Computed values

compound, theory, remark, energy difference ΔE with respect to the P63/mmc phase [meV/atom]
wurtzite boron nitride, DFT (LDA), doubtful: it includes the strain energy of another functional's geometry, -45.52